Computed values

Crystal  Space group  System  measured  Method  Result
NaCu2O4  I41/a  -  -  r²SCAN+U+rVV10  highest magnetic moment on any atom 0.22 μ_B; volume magnetization μ_0M 0.15 T; abs((N_↑ − N_↓)/(N_↑ + N_↓)) at E_F 100 %; energy advantage of parallel spin alignment over the best alternative arrangement 8.6 meV per magnetic atom
AgC₄N₃  Ima2  -  -  r²SCAN+rVV10, without spin-orbit coupling, averaged at 300 K, over all directions  average hole effective mass 2.31 mₑ
gamma-CuI  -  -  band gap = 3.1 eV (zincblende)  HSE06  calculated bandgap 2.72 eV
KNiO₂  C2/m  -  -  r²SCAN+U, with faces that a learned potential relaxed and DFT didn't  5 nm particle formation energy from slabs optimized with a machine learning potential rather than DFT -1.182 eV per atom
Li₂PbS₂  P3̄m1  -  -  r2SCAN  calculated bandgap 2.13 eV
W₂Co₃Si  P6₃/mmc  -  -  r²SCAN, from the Fermi surface  average Drude plasma frequency 2.90 eV
ScInB  P3̄m1  -  -  r²SCAN+rVV10  volumetric mass density 5.72 g/cm³; ΔE vs. competing phases 138 meV/atom; cohesive energy E_c 4.95 eV per atom; DOS at the Fermi level 0.64 per eV per atom
Bi₃ScS₆  Ia3̄  -  -  a learned potential, on slabs that it relaxed and DFT didn't  weighted surface energy ⟨γ⟩ from the Wulff construction (slabs optimised with an ML potential, not with DFT) 0.38 J m-2; area fraction of the dominant facet family in the Wulff shape (MLIP-relaxed slabs, no DFT relaxation) 69 %; equilibrium crystal shape (ECS) flatness (slabs relaxed by ML potential, not DFT) 1; Wulff shape elongation (MLIP-relaxed slabs, no DFT relaxation) 1; Wulff shape sphericity (MLIP-relaxed slabs, no DFT relaxation) 0.91
InZr₂N₂  P4/nmm  neutral V_In center, In-rich  -  r2SCAN  formation energy E_f 0.99 eV
K₂₈H₂₆O  Cm  neutral V_K center, K-rich  -  r²SCAN+rVV10  formation energy E_f 1.72 eV
Cs₃MgI₅ (100) surface  I4/mcm  -  -  r²SCAN+rVV10  surface energy 0.18 J m-2
Ti₂AlGeSi₂ (115) surface  Amm2  -  -  r2SCAN  surface energy 1.65 J m-2
Nb₂InN  P6₃/mmc  -  -  r2SCAN  compression modulus 163 GPa
LiGeS2  Pbam  -  -  HSE06  calculated bandgap 1.86 eV
MgSc₈In₂₂TcS₄₈  P1  -  -  r2SCAN  volume 21.9 Å³ per atom
In₂TeO₆  P321  -  -  r²SCAN+rVV10  volume 12.3 Å³ per atom